DFT results

* Mg$_{3}$HgTe$_{2}$Se$_{2}$ [Cmm2, #35]: mBEEF formation energy referenced to the P-43m phases of Mg$_{3}$HgTe$_{4}$ and Mg$_{3}$HgSe$_{4}$ 14.39 meV atom⁻¹